Computed values

| Crystal | Symmetry | System | Functional | Remark | Energy relative to the R3m ordering with 29% unlike pairs [meV per atom] |
|---|---|---|---|---|---|
| Sn3Si4Ge7 | R3m | R3m order with 14% unlike pairs | r2SCAN meta-GGA | - | -0.676 |
| rhombohedral Al5P2AsSb2 | R3m | R3m-ordered, unlike-pair fraction 14% | N12 | doubtful: it includes the strain energy of another functional's geometry | -0.568 |
| rhombohedral Hg4Zn3Te7 | R3m | R3m-ordered, unlike-pair fraction 14% | GGA-PBEsol | - | 0.058 |